Compound; Symmetry; Case; Theory; Remark; Result
rhombohedral NiTe; R3m; on the lattice of PdTe; r2SCAN; -; density of states within about 0.2 eV of the Fermi level 0.683 states/eV per atom
tetragonal Sc2Te; I4/mmm; -; HISS; -; density of states within about 0.2 eV of the Fermi level 0.740 states/eV per atom
trigonal ordered Ba0.5Ca0.5AuAg; P-3m1; at 8 GPa; PBEsol; -; density of states within about 0.2 eV of the Fermi level 0.332 states/eV per atom
A15 V3Sn; Pm-3n; -; GAM; -; density of states within about 0.2 eV of the Fermi level 1.614 states/eV per atom
orthorhombic Mn2OsSi; Pmmm; -; r2SCAN; doubtful; "density of states within about 0.2 eV of the Fermi level 0.392 states/eV per atom; mean Fermi velocity 3.198 10⁵ m/s; spin polarisation near the Fermi level 97.65 %; largest spin moment on one atom 3.355 μB"
rhombohedral Mg2Cu3Si; R-3m; -; LDA (VWN); -; density of states within about 0.2 eV of the Fermi level 0.243 states/eV per atom
tetragonal LuY2Cu; P4/mmm; on the lattice of LaY2Cu; LDA; doubtful: it relaxed to a cell whose proportions differ from the given one's by over 8%; "density of states within about 0.2 eV of the Fermi level 1.416 states/eV per atom; mean Fermi velocity 2.552 10⁵ m/s"
cubic TiTaMoIr; F-43m; -; TPSS; -; "density of states within about 0.2 eV of the Fermi level 0.297 states/eV per atom; mean Fermi velocity 4.786 10⁵ m/s"
Ti3Rh2Pt; P4/mmm; on the lattice of Sc3Rh2Pt; r2SCAN; -; "density of states within about 0.2 eV of the Fermi level 1.546 states/eV per atom; Drude plasma energy (mean over directions) 5.126 eV; Drude plasma energy (in the basal plane) 5.347 eV; Drude plasma energy (along c) 4.654 eV; resistivity times mean free path, ρλ (mean over directions) 6.458 10⁻¹⁶ Ω m²; resistivity times mean free path, ρλ (in the basal plane) 5.929 10⁻¹⁶ Ω m²"
orthorhombic Ga4NPAs2; Amm2; -; vdW-DF; -; density of states within about 0.2 eV of the Fermi level 0.088 states/eV per atom
tetragonal ZrNi2Si2; I4/mmm; -2.25% biaxial strain in the (110) plane, other dimensions held; HSE12s; -; "density of states within about 0.2 eV of the Fermi level 0.324 states/eV per atom; energy relative to the unstrained cell 20.07 meV/atom; mean in-plane stress, positive in tension -11.24 GPa"
hexagonal LaCuGe; P-6m2; -; mBEEF; -; "density of states within about 0.2 eV of the Fermi level 0.585 states/eV per atom; mean Fermi velocity 2.447 10⁵ m/s"
TaNi2Ga; P4/mmm; -; HISS; -; "density of states within about 0.2 eV of the Fermi level 0.495 states/eV per atom; mean Fermi velocity 5.973 10⁵ m/s"
orthorhombic TaMo5; Cmmm; +2% biaxial strain in the (001) plane; PBEsol; -; "density of states within about 0.2 eV of the Fermi level 0.516 states/eV per atom; mean in-plane stress, positive in tension 7.812 GPa"
tetragonal LaAgMgAl4; P4/mmm; -; PBEsol; -; "density of states within about 0.2 eV of the Fermi level 0.383 states/eV per atom; shear modulus (Hill average) 43.97 GPa; Young's modulus (Hill average) 108.4 GPa; elastic constant C11 130.1 GPa; elastic constant C12 20.40 GPa; elastic constant C13 40.73 GPa"
tetragonal SrAlPd2Ga; I-4m2; -; rVV10; -; density of states within about 0.2 eV of the Fermi level 0.513 states/eV per atom
orthorhombic Hf3Pb; Cmcm; -; MS-B86bl; -; density of states within about 0.2 eV of the Fermi level 0.771 states/eV per atom
cubic ordered MoGe0.25Sn0.75; P-43m; -; PBEsol+SOC; -; "density of states within about 0.2 eV of the Fermi level 0.745 states/eV per atom; largest spin moment on one atom 1.824 μB; largest orbital moment on one atom, in size 0.030 μB"
tetragonal Ti3WNi2; P4/mmm; -; HSE06; -; density of states within about 0.2 eV of the Fermi level 0.771 states/eV per atom
rhombohedral Lu2AsBi; R-3m; +2.4% biaxial strain in the (0001) plane; OFR2; -; "density of states within about 0.2 eV of the Fermi level 0.142 states/eV per atom; energy relative to the unstrained cell 12.13 meV/atom; mean in-plane stress, positive in tension 2.939 GPa"
trigonal Co2Al2Si; P-3m1; -; r²SCAN+rVV10; -; density of states within about 0.2 eV of the Fermi level 0.585 states/eV per atom
La2GaAl2Ge; P-6m2; +0.5% biaxial strain in the (0001) plane; mBEEF; -; "density of states within about 0.2 eV of the Fermi level 0.409 states/eV per atom; mean in-plane stress, positive in tension 0.814 GPa"
tetragonal TiW2Ir; P42/mmc; -; PBEsol; -; "density of states within about 0.2 eV of the Fermi level 0.919 states/eV per atom; shear modulus (Hill average) 130.8 GPa; Young's modulus (Hill average) 340.9 GPa; elastic constant C11 558.9 GPa; elastic constant C12 156.1 GPa; elastic constant C13 162.3 GPa"
hexagonal LaY3; P-6m2; on the lattice of LaSc3; r²SCAN+SOC; -; "density of states within about 0.2 eV of the Fermi level 1.481 states/eV per atom; mean Fermi velocity 2.650 10⁵ m/s"
hexagonal La3NiAl5; P-62m; -; HSE06; -; "density of states within about 0.2 eV of the Fermi level 0.381 states/eV per atom; shear modulus (Hill average) 43.01 GPa; Young's modulus (Hill average) 106.6 GPa; elastic constant C11 109.1 GPa; elastic constant C12 41.75 GPa; elastic constant C13 50.84 GPa"
monoclinic W3Ni2; C2/m; -; HSE06; -; "density of states within about 0.2 eV of the Fermi level 0.365 states/eV per atom; shear modulus (Hill average) 116.4 GPa; Young's modulus (Hill average) 307.9 GPa; Poisson's ratio (Hill average) 0.322; longitudinal speed of sound in a polycrystal 5.214 km/s; transverse speed of sound in a polycrystal 2.669 km/s"
tetragonal Y2CuZnSb2O2; P-4m2; -; PBEsol; -; density of states within about 0.2 eV of the Fermi level 0.152 states/eV per atom
monoclinic Sr2SnPbSi; Pm; -2.4% biaxial strain in the (010) plane; HSE06; -; "density of states within about 0.2 eV of the Fermi level 0.280 states/eV per atom; energy relative to the unstrained cell 11.73 meV/atom; mean in-plane stress, positive in tension -2.558 GPa"
trigonal PtIrNi2Si2; P3m1; -; AM05; doubtful: it relaxed to a cell whose proportions differ from the given one's by over 8%; density of states within about 0.2 eV of the Fermi level 0.430 states/eV per atom
tetragonal Sr2CaAg; P4mm; -; HSE06; -; density of states within about 0.2 eV of the Fermi level 0.862 states/eV per atom
PtPdIn; C2/m; +5.4% shear strain between [010] and [001]; PBEsol; -; "density of states within about 0.2 eV of the Fermi level 0.339 states/eV per atom; energy relative to the unstrained cell 9.993 meV/atom; shear stress 3.678 GPa"
orthorhombic Hf2ZrVN4; Pmm2; on the lattice of Hf2ZrTaN4; r2SCAN; -; density of states within about 0.2 eV of the Fermi level 0.464 states/eV per atom